Simulation summary

cubic GaN(100) grown on Ca4P2O(001) by r²SCAN+rVV10 => work of separation 3.25 J m⁻², shortest interatomic distance across the interface 2.24 Å, interface dipole potential 0.27 eV
largely disordered CdZn on amorphous HfO2 with 7 O/nm² between them by r2SCAN (remark: a learned potential made the glass; this method failed its lab check) => effective workfunction Φ_eff 4.755 eV
ZrN(100) grown on ScAlN2(010) [wurtzite (10-10)] by r²SCAN+rVV10 => shortest interatomic distance across the interface 2.36 Å, interface dipole potential 0.38 eV
Mg3Fe electrode on a-HfSiO4 by r²SCAN with HSE06 band edges (remark: a learned potential made the glass; doubtful) => Schottky barrier to the valence band 5.165 eV